Computed values

gas-phase reaction AlH3(thf) → AlH3 + THF, thf: tetrahydrofuran by PBE0-D3(BJ) → Al-L bond length in the reactant (L = leaving ligand, bound through O) 1.966 angstrom, total Wiberg-Mayer bond index to the leaving ligand 0.36, relaxed stretching force constant of the bond being broken 110 N/m, Bader fragment charge of the leaving ligand before dissociation -0.01 e, vertical electronic dissociation energy (unrelaxed fragments) 131 kJ mol⁻¹
the reaction CH3C(CH3)NC(CH3)NC(CH2)CH2* + O* → CH3C(CH2)NC(CH3)NC(CH2)CH2* + OH* on Cu(111) by r2SCAN+rVV10//rev-vdW-DF2 (remark: not checked against measurements) → reaction energy for separately adsorbed reactants and products -0.70 eV
bare RuAl (110) substrate, C atom (bonded to 3 H and N; C-N 1.47 Å; one of 6 alike) of intact adsorbed Ti(NMe2)4, areal coverage of 1.00 per square nanometer by PBEsol ΔSCF on r2SCAN+rVV10 geometries (remark: not checked against measurements) → Fermi-referenced C 1s BE plus the adsorbate-free surface's work function, minus the 1s BE of carbon bonded to 3 H and N in gas-phase TDMAT -0.70 eV
4H-carborundum, Mn_Si center, at the k site of Si, total magnetic moment 3 μ_B for q = 0 and 4 μ_B for q = -1 by HSE (remark: such values missed their lab check) → photoluminescence linewidth at 0 K for recombination of a conduction-band electron with the defect in charge state 0 0.42 eV, full width at half maximum of the emission band at 0 K for hole capture at charge -1 0.38 eV
gas-phase electron-impact dissociative ionization e + PbO2 → PbO⁺ + O + 2e by ωB97M-V//ωB97X-D3(BJ) (remark: not checked against measurements; unsure, as CCSD(T) disagrees) → thermodynamic threshold energy at 0 K 10.55 eV
dissociative electron attachment to gas-phase TiCl2Br yielding Cl⁻ and TiClBr by r2SCAN-D4//ωB97X-D3(BJ) (remark: not checked against measurements) → thermodynamic threshold energy at 0 K 1.10 eV
non-polar orthorhombic (Pbcn) Hf0.5Zr0.5O2 with Sn on 18.8% of the cation sites, stress-free, one quasi-random Hf13Zr13Sn6O64 cell by r²SCAN (remark: not checked against measurements) → computed band gap E_g (counting any defect levels) 4.54 eV
clean (110) surface of tungsten, F atom (bonded to Mo, and to 2 W of the surface) of intact adsorbed MoF6, areal coverage of 0.88 per square nanometer by r2SCAN+rVV10 (remark: partly dissociated, with a bond stretched by over 18%; at best metastable, as a reacted form is lower) → length of the F–Mo bond 2.28 angstrom, minimum adsorbate–substrate bond length d(F–W) 2.14 angstrom, max. F-W bond length (adsorbate-substrate) 2.24 angstrom, z − z(top heavy atom of the adsorbate-free surface) 1.7 angstrom
cubic Y2O3 (Ia-3), Si on Y's site next to a vacancy of Y, in the lowest form on its migration path by GGA-PBEsol (remark: a rival form or path lies close; not checked against measurements) → minimum eigenvalue of the elastic dipole tensor P(q = -2), electron chemical potential at the VBM (positive for a defect that expands the host) -11.6 eV, elastic dipole tensor, middle principal component, q = -2, E_F at VBM, positive if the defect expands the lattice 2.0 eV, highest principal component of the elastic dipole tensor, P_max (charge state -2, Fermi level at the valence band maximum, positive for expansion of the host) 14.6 eV
wurtzite GaN (P63mc), Ca on Ga's site, net spin 1 μB at charge 0 and 0 μB at charge -1 by HISS (remark: such values missed their lab check) → vertical optical emission energy, conduction band to defect, charge 0 before capture 2.45 eV, vertical photoionization energy for electron emission from charge state -1 3.90 eV, vertical PL energy, valence band hole captured by the defect at q = -1 0.16 eV, vertical valence-band-to-defect transition energy, initial charge 0 1.61 eV
amorphous ternary oxide containing gallium and zinc in a mole ratio of 1 to 5, Ga atom (neighbours O at 1.83, 1.85 and 1.87 Å; nearest metal Zn at 2.68 Å; 1.53 Å from the defect) with the most spin in its sphere at an O vacancy (charge +1; the missing O was bonded to 1 Ga and 3 Zn; nearest metals Ga at 1.5 Å, Zn at 1.9 Å, Zn at 2.2 Å, Zn at 2.3 Å and Zn at 3.4 Å) by HSE06 on r2SCAN geometries (remark: a learned potential made the glass; this form is never the stable one in HSE06) → integrated s spin density within the atom's PAW sphere 0.060 electrons, p contribution to the atom's net spin in its projector augmented-wave (PAW) sphere 0.103 electrons, local d spin magnetization in the PAW sphere 0.014 electrons
W-segregated Mo(001)/TiN(001) coincidence interface, 1 solute per 0.79 nm², 8:9 surface unit cell match, twist angle 45°, TiN strain -0.7% and -0.7% by GGA-PBEsol (remark: not checked against measurements; an idealized interface, with no sites tried inside the TiN) → lowest segregation energy, referenced to a substitutional site in bulk Mo (negative values favour segregation) 0.16 eV
elemental ruthenium (#194), freestanding (10-10) thin film (t = 0.7 nm), 6-atomic-layer film at 300 K, current flow parallel to [1-210], two Ru-terminated surfaces with a first interlayer distance of 0.78 Å as cleaved, 8.7 N adatoms per nm² in an ordered array on the upper one by PBEsol on rescaled r2SCAN geometries (remark: not checked against measurements; functionals differ widely on its moments) → Sharvin conductance per width G_Sh/W at a Fermi-level offset of -0.2 eV 9.60 G₀/nm, Sharvin conductance per width G_Sh/W at a Fermi-level offset of -0.1 eV 10.9 G₀/nm, Sharvin conductance per width G_Sh/W at a Fermi-level offset of +0.1 eV 11.8 G₀/nm, Sharvin conductance per width G_Sh/W at a Fermi-level offset of +0.2 eV 11.9 G₀/nm
β-Si3N4(0001) with a mixed termination of 6.0 NH2 nm⁻² and 6.0 NH nm⁻², etch step (*N)2(*NH)SiH + H2O(g) → (*N)2SiH(OH)···*NH2 (H2O adding across the Si-N back bond (to *NH)), lateral cell size: 1.50 nm² by HSE06-D3(BJ)//r2SCAN+rVV10 (remark: not checked against measurements) → energy change on adsorption of the intact reactant (negative if bound) -0.42 eV, reaction energy from separated reactants to product 0.51 eV
Si(111) with one H on each top Si atom, etch step H2O2(g) → H2O (near the surface, with no covalent bond to it) + O (on its neighbour Si and the site's own Si), with the surface's Si-Si (the named bond) parted (the first reaction of H2O2 near the Si-Si back bond of (*Si)2SiF2; once the site has reacted with 1 HF), in-plane supercell area: 1.15 nm2 by rev-vdW-DF2//r2SCAN+rVV10 (remark: r2SCAN+rVV10 missed its lab check on barriers; another bond may react more easily) → activation energy from the adsorbed state 0.27 eV, transition-state energy relative to the separated reactants -0.01 eV, reverse barrier 4.96 eV, overall energy barrier (largest energy rise from any state to any later state) 0.27 eV
amorphous phase of In-Ga-Zn-O with 1:3:2 cation stoichiometry, Ga atom (bonded to 4 O at 1.82 to 1.85 Å), defect-free, melt-quenched sample 4 by r²SCAN (remark: such values missed their lab check; a learned potential made the glass) → ⁷¹Ga QCC (C_Q) -11.7 MHz, quadrupolar asymmetry parameter η_Q 0.80